We ran r²SCAN+rVV10 on a 4-atom Rh cluster on bare monoclinic WO3(001) (lowest form found, unreacted with the surface) (remark: this method missed its lab check; an atom lies within the surface) and found that its adatom detachment energy (one atom, final state an isolated adatom) is 0.79 eV.

We ran r²SCAN+rVV10 on a 3-atom In cluster on β-Si3N4(10-10) with 4.5 NH2 and 4.5 NH per nm² (lowest form found, unreacted with the surface) (remark: this method missed its lab check; may include a change of the surface itself; the flat form isn't level) and found that its adatom detachment energy (one atom, final state an isolated adatom) is 1.22 eV.

We ran rev-vdW-DF2 on Co 5-atom cluster on α-cristobalite SiO2(101) with 4.9 Cl per square nanometre (lowest-energy isomer identified, without surface reaction) (remark: the same calculation in r2SCAN+rVV10 missed its lab check; an atom lies within the surface; may include a change of the surface itself; includes the cost of raising sunken adatoms to the surface; rests on an intact structure that is metastable against reacting with the surface; a cluster changed between flat and heaped in this method; the flat form may be barely stable, or a saddle; the heaped form may be barely stable, or a saddle) and found that its adatom detachment energy (one atom, final state an isolated adatom) is 2.31 eV.

We ran r²SCAN+rVV10 on a 5-atom Fe cluster on the bare GaN(10-10) surface (lowest-energy isomer identified, without surface reaction) (remark: this method missed its lab check; the intact adatom is only metastable; rests on an intact structure that is metastable against reacting with the surface) and found that its adatom detachment energy (one atom, final state an isolated adatom) is 1.22 eV.